When Ge_As in ordered GaP₀.₇₅As₀.₂₅ (#36) (substituted fraction x = 1/4) is calculated with DFT (PBEsol), the substitution energy is 1.26 eV.

When Ti substituting for Ca in Ca4Al6O13 (I-43m) (1 in 8) is calculated with DFT (r2SCAN), the lattice constant a is 8.756 Å, the mean distance from the doped site to its 4 nearest neighbours is 2.158 Å and the change in volume per atom is -1.313 %.

We ran DFT (PBEsol) on Pb_Pd in CuFePdPt (#119) (substituted fraction x = 1/8) and found that its density of states within about 0.4 eV of the Fermi level is 0.621 states/eV per atom, its spin polarisation near the Fermi level is -51.62 % and its largest spin moment on one atom is 3.171 μB.

We ran hybrid DFT (HSE06) on AgBiCa (#62) and found that its computed band gap is 0.00 eV.

When the (100) surface of Al5P3Sb2 (Imm2) (4.1 Å film) is calculated with PET-OMAD-S (machine-learned potential), the surface energy is 0.66 J/m².

When the (001) surface plane of Bi₂GaIn₆ (#12) (film thickness 7.9 Å) is calculated with hybrid DFT (HSE06) (remark: doubtful: it includes the strain energy of another functional's geometry), the surface energy is 0.29 J/m².

When Pt2Ag (P2/m) is calculated with r²SCAN-L, the density of states within about 0.4 eV of the Fermi level is 0.912 states/eV per atom.

We ran BLYP on the (11-20) surface of CrMo2CN2 (P-6m2) (8.5 Å film) and found that its density of states within about 0.2 eV of the Fermi level is 0.503 states/eV per atom.

When Te_Pb× (site 2 of 3) in Pb₅SnTe₆ (#10) (24-atom supercell, elemental reference states) is calculated with SCAN (remark: doubtful: it includes the strain energy of another functional's geometry), the defect formation energy is 1.82 eV.

When Agᵢ× in AgInMg₂S₄ (#8) (32-atom supercell, elemental reference states) is calculated with DFT (PBEsol), the defect formation energy is 1.68 eV.

When the (010) surface plane of Al₂In₂PSb₃ (#8) (film thickness 8.7 Å) is calculated with BEEF-vdW (remark: doubtful: it includes the strain energy of another functional's geometry), the surface energy is 0.49 J/m².

When MnPd₆PtRh (#8) is calculated with hybrid DFT (HSE06) (remark: not the ground state), the net moment is 0.93 μB per atom.

We ran DFT (LDA) on Ag₂Au₃In₅Ni₂ (#44) (remark: doubtful: it includes the strain energy of another functional's geometry) and found that its energy of mixing from NiAu4Ag and NiIn4Ag in the P4/mmm structure is -81.19 meV/atom.

We ran DFT (PBEsol) on the (100) surface of Ga2BN2P (Imm2) (9.6 Å film) and found that its surface energy is 1.24 J/m².

When MnNi₆Ta (#123) is calculated with r²SCAN+rVV10, the net moment is 0.60 μB per atom.

When B₃Ir (#187) is calculated with r²SCAN+D3(BJ)+SOC, the volume is 8.4 Å³ per atom.